First-principles data

Au1 Na2 P1 (Cmcm, orthorhombic) / r²SCAN / static dielectric constant: 23.9